Computed values

Trichloro(cyclopentadienyl)hafnium adsorbed on a full inhibitor layer of bis(dimethylamino)dimethylsilane (bound by SiMe2(NMe2)2 → SiC6H17N2* + ½ H2; 1.9 per nm²) on clean (0001) facet of Ru (1.57 nm² cell, gas at 10 Pa) was studied in transition-state theory on rev-vdW-DF2//r2SCAN+rVV10 (remark: not checked against measurements; with estimated vibrations), where its base-10 logarithm of the equilibrium fractional coverage of the intact adsorbate at 250 °C, without reactions equals -9.8.
Within transition-state theory on rev-vdW-DF2//r2SCAN+rVV10, 1-octanethiol adsorbed on clean (111) facet of Cu (1.48 nm² cell, gas at 10 Pa) (remark: this method missed its lab check on desorption) is found to have a base-10 logarithm of the equilibrium fractional coverage of the intact adsorbate at 250 °C, without reactions of -2.8.
MoCl5 adsorbed on a full inhibitor layer of acetic acid (bound by AcOH + OH* → C2H3O2* + H2O; 3.4 per nm²), less one molecule per cell, on amorphous SiO2 with 4.1 OH/nm² (1.45 nm² cell, gas at 10 Pa) was studied in transition-state theory on HSE06-D3(BJ)//r2SCAN+rVV10 (remark: not checked against measurements; one patch of a glass that a learned potential made; the slab has a lower form; with estimated vibrations), where its base-10 logarithm of the equilibrium fractional coverage of the intact adsorbate at 400 °C, without reactions equals -5.5.
MoO2Cl2 adsorbed on a full inhibitor layer of 1,2-ethanedithiol (bound by ethanedithiol + NH2* → C2H5S2* + NH3; 3.4 per nm²) on amorphous Si3N4 with surface densities of 4.3 NH2 and 4.3 NH per nm² (1.16 nm² cell, gas at 10 Pa) was studied in transition-state theory on optB88-vdW//r2SCAN+rVV10 (remark: not checked against measurements; one patch of a glass that a learned potential made; the reference layer relaxed to a lower form; the slab has a lower form; with estimated vibrations), where its base-10 logarithm of the equilibrium fractional coverage of the intact adsorbate at 400 °C, without reactions equals -8.9.
Within transition-state theory on optB88-vdW//r2SCAN+rVV10, benzoic acid adsorbed on amorphous HfO2 with 6.7 OH/nm² (1.19 nm² cell, gas at 10 Pa) (remark: not checked against measurements; one patch of a glass that a learned potential made) is found to have a base-10 logarithm of the equilibrium fractional coverage of the intact adsorbate at 250 °C, without reactions of 0.0.
(cyclopentadienyl)tris(dimethylamido)hafnium adsorbed on a full inhibitor layer of trimethoxy(phenyl)silane (bound by SiPh(OMe)3 → SiC9H13O3* + ½ H2; 1.3 per nm²), less one molecule per cell, on clean (110) facet of W (1.48 nm² cell, gas at 10 Pa) was studied in transition-state theory on r2SCAN+rVV10 (remark: not checked against measurements; with estimated vibrations), where its base-10 logarithm of the equilibrium fractional coverage of the intact adsorbate at 250 °C, without reactions equals -1.8.
H2 adsorbed on amorphous Al2O3 surface of 7.2 OH/nm² carrying the O-WF5* product of the WF6 step O-H* + WF6 → O-WF5* + HF (1.11 nm² cell, gas at 10 Pa) was studied in transition-state theory on ωB97M-V//r2SCAN+rVV10 (remark: not checked against measurements; one patch of a glass that a learned potential made; the precursor's own reaction is doubtful; the slab has a lower form), where its base-10 logarithm of the equilibrium fractional coverage of the intact adsorbate at 250 °C, without reactions equals -7.8.
RuO4 adsorbed on a full inhibitor layer of thiophene (bound by thiophene → C4H3S* + ½ H2; 3.9 per nm²) on clean TiN(100) (1.78 nm² cell, gas at 10 Pa) was studied in transition-state theory on rev-vdW-DF2//r2SCAN+rVV10 (remark: not checked against measurements; its electronic state is in doubt; with estimated vibrations), where its base-10 logarithm of the equilibrium fractional coverage of the intact adsorbate at 250 °C, without reactions equals 0.0.